Computed values

crystal	space group	system	functional	remark	result
MoNi$_{4}$	I4/m, #87	(110) plane strained biaxially by -2%	mBEEF	-	density of states within about 0.2 eV of the Fermi level 0.926 states/eV per atom
hcp Pt	-	-	HSE06	doubtful	density of states within about 0.2 eV of the Fermi level 1.058 states/eV per atom
Ni$_{2}$Co$_{3}$In$_{3}$	P$\bar{6}$2m, #189	-	r2SCAN	-	density of states within about 0.2 eV of the Fermi level 0.513 states/eV per atom; spin polarisation near the Fermi level -29.08 %; largest spin moment on one atom 1.695 μB
Ba$_{2}$CaNbS$_{6}$	C2/m, #12	-	TM	-	density of states within about 0.2 eV of the Fermi level 0.821 states/eV per atom